Calculated properties

We ran r2SCAN on I incorporated on the Te sublattice (site 1 of 2) in SnTe₂ (tin ditelluride) in P6₃mc, hexagonal (1-in-16 replacement) (remark: doubtful: it includes the strain energy of another functional's geometry) and found that its substitution energy is -0.82 eV. When Zr incorporated on the Hf sublattice in ordered Hf₀.₂Ti₀.₈N in I4/mmm, tetragonal (1-in-5 replacement) is calculated with HSE06, the substitution energy is 0.04 eV.